compound & symmetry & case & functional & remark & energy of substitution [eV] \\
\hline
YCoSi & P4/nmm & Hf at the Y position (Hf_Y), site fraction 1/8 & GGA-PBEsol & - & 0.26 \\
ScIn₂AlN₄ & P2/m & As at the N position (As_N) (next to 2 Al, 3 In and 1 Sc), site fraction 1/16 & HSE & doubtful: it includes the strain energy of another functional's geometry & 3.00 \\
LN (LiNbO₃) & Pm & F at the O position (F_O) (2-fold site), site fraction 1/18 & GGA-PBEsol & - & -0.67 \\
two-layer pseudowollastonite (CaSiO3) & C2/c & B substituting for Si (site 1 of 2), 1 in 6 & r²SCAN & - & 3.50 \\
MgV2O4 & P3m1 & Ti substituting for V (site 6 of 6), 1 in 12 & MS0 & - & -2.30 \\
Ag₃Cu₄ & I4/mmm & Ni at the Ag position (Ni_Ag) (12-fold site), site fraction 1/15 & r²SCAN & - & 0.84 \\
L21 MnCo₂Sn & - & Ta at the Sn position (Ta_Sn), site fraction 1/8 & GGA-PBEsol & - & -0.36 \\
Bi2Ti4O11 & P-1 & S substituting for O (site 5 of 6), 1 in 22 & GGA-PBEsol & doubtful: the cell isn't fully relaxed & 4.06 \\